With HSE, we obtain for the point defect Ba_Ca in K2NiF4-type Ca2SiO4 (substituted fraction x = 1/10) a computed largest energy gap near the Fermi level of 5.916 eV and a computed energy of the lowest unoccupied state relative to the highest occupied state of 5.916 eV.
With SG4, we obtain for the point defect Ga_Si in Ge3SiC4 (Pm) (substituted fraction x = 1/4) (remark: doubtful: it includes the strain energy of another functional's geometry) a ΔE_sub of 0.05 eV.
With HSE, we obtain for the (11-20) surface plane of RbLiPbCl6 (P312) (6.6 Å thick film) a computed band gap of 3.12 eV.
With HSE, we obtain for the point defect Al_Si (6-fold site) in Sn2GeSi3N8 (C2/m) (substituted fraction x = 1/6) a computed largest energy gap near the Fermi level of 1.935 eV, a computed energy of the lowest unoccupied state relative to the highest occupied state of 0.000 eV, a net spin magnetisation per cell of 0.938 μ_B and a largest single-site spin moment (m_max) of 0.148 μ_B.
With PBEsol+SOC, we obtain for a film, in (100) orientation, of SnTe5 (approx. thickness 11 Å, Se instead of the outermost Te) a density of electronic states g(E) within roughly 0.2 eV on either side of the Fermi level of 0.564 states/eV per atom.
Calculations on MgNbPt2 (P4/mmm) with PET-OMat-S (machine-learned potential) yield an elastic tensor component C44 of 108.8 GPa, a Poisson's ratio (Voigt–Reuss–Hill average) of 0.272, an isotropic aggregate VP of 4.564 km/s, a speed of sound (shear waves, polycrystal) of 2.556 km/s and a Debye temperature from elastic wave velocities of 335.0 K.
With r²SCAN, we obtain for the point defect Y_Pd× (13-fold site) in CaYPd8B2 (P-31m) (supercell size: 36 atoms) an average outward breathing displacement of the defect's nearest neighbours of 0.079 Å and a largest displacement magnitude among host-lattice atoms of 0.451 Å.
Calculations on the (110) surface plane of TiW3 (Fm-3m) (8.9 Å thick film) with r2SCAN+SOC (remark: doubtful: it includes the strain energy of another functional's geometry) yield a surface energy σ of 3.05 J m⁻².
Calculations on GeSb2Te4 (R3m) with HSE yield a computed largest energy gap near the Fermi level of 0.424 eV and a computed energy of the lowest unoccupied state relative to the highest occupied state of 0.424 eV.
Calculations on the (11-20) surface plane of BaSrPt2Ga2 (P-3m1) (8.7 Å thick film) with r²SCAN yield a computed band gap of 0.00 eV.
With LDA, we obtain for the (100) surface of Ta2NbGe2 (P4/mbm) (6.8 Å film) (remark: doubtful: it includes the strain energy of another functional's geometry) a surface energy σ of 2.53 J m⁻².
With LDA, we obtain for the (110) surface plane of LiCaCoH6 (F-43m) (9.4 Å thick film) an ionization potential (IP) of 4.98 eV.